We ran a hydrogen-like model (on r2SCAN+rVV10's band mass) on a Ge substitutional on Tl in Mg2TlSn2As5 (P1, No. 1) (remark: a hydrogen-like estimate) and found that its germanium donor binding energy is 0.01 eV and its deepest defect level measured from the nearest band edge is 0.01 eV.